According to r2SCAN+rVV10, the perovskite polymorph of BaZrO₃ (epitaxial (111) film, -2% in-plane biaxial strain, P1̄ symmetry, axes apc ≤ bpc ≤ cpc) (remark: this method missed its lab check; its symmetry isn't settled; r2SCAN+rVV10 missed a lab check of how strain shifts anatase's soft mode) has a soft-mode frequency ωs in the a direction of 116 cm^-1, a wavenumber of the soft transverse optical phonon polarised along b of 116 cm^-1, a soft phonon frequency for polarization along c of 134 cm^-1, a fractional soft-mode contribution to ε_ion along a of 0.25, a b-axis soft-mode contribution normalized to the b-axis ionic dielectric constant of 0.15 and a proportion of the ionic dielectric response along c arising from the soft phonon of 0.27.
At the r2SCAN+rVV10 level, an anatase TiO₂ supercell of 12 formula units with 2 Ti replaced by Nd and 1 O vacancy (most stable configuration found, fully relaxed cell, P1 symmetry, ideal anatase axes with a ≤ b) (remark: this method missed its lab check; the anatase cell is partly reconstructed) shows a soft-mode frequency ωs in the a direction of 73 cm^-1, a wavenumber of the soft transverse optical phonon polarised along b of 280 cm^-1, a soft phonon frequency for polarization along c of 276 cm^-1, a fractional soft-mode contribution to ε_ion along a of 0.09, a b-axis soft-mode contribution normalized to the b-axis ionic dielectric constant of 0.12 and a proportion of the ionic dielectric response along c arising from the soft phonon of 0.11.
According to LDA, Ruddlesden-Popper-type Sr₃Ti₂O₇ with calcium substituting for 4 of the strontium atoms in 2 formula units (lowest arrangement found, stress-free, space group Cmc21, the ideal Ruddlesden-Popper cell's axes a ≤ b) (remark: the same calculation in r2SCAN+rVV10 missed its lab check; the cell is polar, so this may be a frozen ferroelectric's response) has a soft-mode frequency ωs in the a direction of 126 cm^-1, a wavenumber of the soft transverse optical phonon polarised along b of 126 cm^-1, a soft phonon frequency for polarization along c of 209 cm^-1, a fractional soft-mode contribution to ε_ion along a of 0.26, a b-axis soft-mode contribution normalized to the b-axis ionic dielectric constant of 0.26 and a proportion of the ionic dielectric response along c arising from the soft phonon of 0.28.
According to r2SCAN+rVV10, anatase TiO2 with 2 Al for Ti and 1 O vacancy in 8 formula units (lowest arrangement found, (001) film at 0% biaxial strain, space group P-1, the ideal anatase cell's axes a ≤ b) (remark: this method missed its lab check; the anatase cell is partly reconstructed; r2SCAN+rVV10 missed a lab check of how strain shifts anatase's soft mode) has a soft-mode frequency ωs in the a direction of 368 cm^-1, a wavenumber of the soft transverse optical phonon polarised along b of 87 cm^-1, a soft phonon frequency for polarization along c of 87 cm^-1, a fractional soft-mode contribution to ε_ion along a of 0.15, a b-axis soft-mode contribution normalized to the b-axis ionic dielectric constant of 0.15 and a proportion of the ionic dielectric response along c arising from the soft phonon of 0.13.
According to LDA, Zr-doped rutile TiO₂ (1 Zr replacing Ti in 8 formula units) ((110) film coherently strained to MoO₂, space group Cm, axes of the ideal rutile cell with a ≤ b) (remark: the same calculation in r2SCAN+rVV10 missed its lab check; for one orientation of the dopants; the cell is polar, so this may be a frozen ferroelectric's response; r2SCAN+rVV10 missed a lab check of how strain shifts anatase's soft mode; undoped rutile TiO2 comes out much too soft) has a soft-mode frequency ωs in the a direction of 185 cm^-1, a wavenumber of the soft transverse optical phonon polarised along b of 185 cm^-1, a soft phonon frequency for polarization along c of 219 cm^-1, a fractional soft-mode contribution to ε_ion along a of 0.56, a b-axis soft-mode contribution normalized to the b-axis ionic dielectric constant of 0.56 and a proportion of the ionic dielectric response along c arising from the soft phonon of 0.13.
According to LDA, Hf-doped rutile TiO₂ (1 Hf replacing Ti in 8 formula units) ((001) epi film, biaxial strain 0%, SG C2/m, ideal rutile axes a ≤ b) (remark: the same calculation in r2SCAN+rVV10 missed its lab check; r2SCAN+rVV10 missed a lab check of how strain shifts anatase's soft mode; undoped rutile TiO2 comes out much too soft) has a soft-mode frequency ωs in the a direction of 50 cm^-1, a wavenumber of the soft transverse optical phonon polarised along b of 50 cm^-1, a soft phonon frequency for polarization along c of 84 cm^-1, a fractional soft-mode contribution to ε_ion along a of 0.33, a b-axis soft-mode contribution normalized to the b-axis ionic dielectric constant of 0.33 and a proportion of the ionic dielectric response along c arising from the soft phonon of 0.46.
According to r2SCAN+rVV10, (Sb + N)-doped rutile TiO₂ (8-f.u. cell, 1 Ti replaced with Sb, 1 O replaced with N) (lowest-energy configuration found, zero stress, space group Imm2, ideal rutile axes a ≤ b) (remark: this method missed its lab check; functionals disagree on how polar it is; undoped rutile TiO2 comes out much too soft) has a soft-mode frequency ωs in the a direction of 95 cm^-1, a wavenumber of the soft transverse optical phonon polarised along b of 95 cm^-1, a soft phonon frequency for polarization along c of 91 cm^-1, a fractional soft-mode contribution to ε_ion along a of 0.32, a b-axis soft-mode contribution normalized to the b-axis ionic dielectric constant of 0.32 and a proportion of the ionic dielectric response along c arising from the soft phonon of 0.56.
According to r2SCAN+rVV10, rutile TiO2 with 1 B for Ti and 1 interstitial H in 8 formula units (lowest arrangement found, stress-free, space group P1, the ideal rutile cell's axes a ≤ b) (remark: this method missed its lab check; the cell is polar, so this may be a frozen ferroelectric's response; undoped rutile TiO2 comes out much too soft) has a soft-mode frequency ωs in the a direction of 88 cm^-1, a wavenumber of the soft transverse optical phonon polarised along b of 88 cm^-1, a soft phonon frequency for polarization along c of 150 cm^-1, a fractional soft-mode contribution to ε_ion along a of 0.24, a b-axis soft-mode contribution normalized to the b-axis ionic dielectric constant of 0.13 and a proportion of the ionic dielectric response along c arising from the soft phonon of 0.26.
According to LDA, perovskite SrTiO₃ with 1 Sc and 1 Ta both substituting for Ti per 8 formula units (minimum-energy configuration among those sampled, fully optimized, Cm symmetry, a ≤ b ≤ c in pseudocubic notation) (remark: the same calculation in r2SCAN+rVV10 missed its lab check; functionals give different space groups; the cell is polar, so this may be a frozen ferroelectric's response; omits the quantum motion that keeps real SrTiO3 non-polar) has a soft-mode frequency ωs in the a direction of 97 cm^-1, a wavenumber of the soft transverse optical phonon polarised along b of 33 cm^-1, a soft phonon frequency for polarization along c of 33 cm^-1, a fractional soft-mode contribution to ε_ion along a of 0.15, a b-axis soft-mode contribution normalized to the b-axis ionic dielectric constant of 0.63 and a proportion of the ionic dielectric response along c arising from the soft phonon of 0.63.
According to r2SCAN+rVV10, the perovskite polymorph of CaHfO₃ (epitaxial (111) film, 0% in-plane biaxial strain, P21/c symmetry, axes apc ≤ bpc ≤ cpc) (remark: this method missed its lab check; r2SCAN+rVV10 missed a lab check of how strain shifts anatase's soft mode) has a soft-mode frequency ωs in the a direction of 87 cm^-1, a wavenumber of the soft transverse optical phonon polarised along b of 187 cm^-1, a soft phonon frequency for polarization along c of 187 cm^-1, a fractional soft-mode contribution to ε_ion along a of 0.29, a b-axis soft-mode contribution normalized to the b-axis ionic dielectric constant of 0.26 and a proportion of the ionic dielectric response along c arising from the soft phonon of 0.26.
According to PBEsol, an anatase TiO₂ supercell of 16 formula units with 2 Ti replaced by Al and 1 O vacancy (space group P1, single quasi-random configuration, relaxed stress-free cell, referred to ideal anatase axes with a ≤ b) (remark: the same calculation in r2SCAN+rVV10 missed its lab check) has a soft-mode frequency ωs in the a direction of 147 cm^-1, a wavenumber of the soft transverse optical phonon polarised along b of 262 cm^-1, a soft phonon frequency for polarization along c of 310 cm^-1, a fractional soft-mode contribution to ε_ion along a of 0.09, a b-axis soft-mode contribution normalized to the b-axis ionic dielectric constant of 0.10 and a proportion of the ionic dielectric response along c arising from the soft phonon of 0.13.
At the LDA level, Sn-doped rutile TiO₂ (3 Sn replacing Ti in 8 formula units) (single SQS, zero stress, space group Imm2, ideal rutile axes with a ≤ b) (remark: the same calculation in r2SCAN+rVV10 missed its lab check; functionals give different space groups; the cell is polar, so this may be a frozen ferroelectric's response; undoped rutile TiO2 comes out much too soft) shows a soft-mode frequency ωs in the a direction of 87 cm^-1, a wavenumber of the soft transverse optical phonon polarised along b of 87 cm^-1, a soft phonon frequency for polarization along c of 297 cm^-1, a fractional soft-mode contribution to ε_ion along a of 0.19, a b-axis soft-mode contribution normalized to the b-axis ionic dielectric constant of 0.19 and a proportion of the ionic dielectric response along c arising from the soft phonon of 0.64.